DFT results

- fluorinated monoclinic ZrO2(-111), with 18.0 F per nm², band of the Zr-F stretch of F bonded to two Zr (mixed with the antisymmetric Zr-F stretch of F bonded to three Zr; the higher in wavenumber of 2 such; 8 modes per cell), in-plane cell area of 1.3 nm²: PBEsol mean length of the stretching bonds 2.023 Å
- clean Ir(111) surface, band of the symmetric Ir-O stretch of O bonded to three Ir (one mode per cell) at the reacting site after the step RuO4 → RuO3* + O*, in-plane cell area of 1.0 nm²: r2SCAN+rVV10 (remark: the product may have lower forms) mean length of the stretching bonds 2.043 Å, Cartesian force constant between the bond's two atoms (along the bond) 8.1 eV/Å²
- α-cristobalite SiO2(101) with 4.9 single silanols per nm², band of the C-H stretch of CH2 bonded to C and N (the lower in wavenumber of 2 such; one mode per cell) at the reacting site after the step O-H* + SiMe3(NEt2) → O-SiMe2(NEt2)* + CH4, 1.6 nm² cell: rev-vdW-DF2 (remark: the product may have lower forms) mean length of the stretching bonds 1.108 Å
- bare β-Ga2O3(010), band of the Hf-Cl stretch of Cl bonded to Hf (one mode per cell) at the reacting site after the step HfCl4 → HfCl3* + Cl*, 1.4 nm² cell: PBEsol (remark: other bonds also changed, which the equation doesn't show; the product may have lower forms) mean length of the stretching bonds 2.306 Å
- β-Si3N4(10-10) with 4.5 NH2 and 4.5 NH per nm², band of the symmetric C-H stretch of CH3 bonded to N (the lower in wavenumber of 2 such; one mode per cell) at the reacting site after the step N-H* + Hf(NMe2)4 → N-Hf(NMe2)3* + HNMe2, 1.3 nm² cell: r2SCAN+rVV10 (remark: the product may have lower forms) mean length of the stretching bonds 1.108 Å, Cartesian force constant between the bond's two atoms (along the bond) 25.4 eV/Å²
- a-InGaZnO4 surface at a coverage of 6.9 OH/nm², band of the antisymmetric Zr-O stretch of OH bonded to In and Zr (mixed with the bend of OH bonded to In and Zr; one mode per cell) at the reacting site after the step O-ZrCl3* + H2O → O-ZrCl2(OH)* + HCl (earlier: ZrCl4 binds at O-H and loses Cl as HCl), in-plane cell area of 1.2 nm²: PBEsol (remark: one small patch, and a learned potential made the glass; other bonds also changed, which the equation doesn't show; the product may have lower forms) mean length of the stretching bonds 2.118 Å
- clean Mo(110) surface, band of the symmetric C-H stretch of CH3 bonded to N (one mode per cell) at the reacting site after the step NMe2* → NMe* + CH3* (earlier: NMe2 is adsorbed alone), in-plane cell area of 1.1 nm²: r2SCAN+rVV10 (remark: the product may have lower forms) mean length of the stretching bonds 1.096 Å, Cartesian force constant between the bond's two atoms (along the bond) 28.9 eV/Å²
- surface-hydroxylated α-Al2O3(0001) with bridge-bonded OH at an areal density of 15.3 nm⁻², band of the O-H stretch of hydrogen-bonded OH bonded to two Al (one mode per cell) at the reacting site before the step Ru(dmbd)(CO)3 → Ru(dmbd)(CO)2* + CO (dmbd = 2,3-dimethylbutadiene), in-plane cell area of 1.4 nm²: rev-vdW-DF2 mean length of the stretching bonds 0.986 Å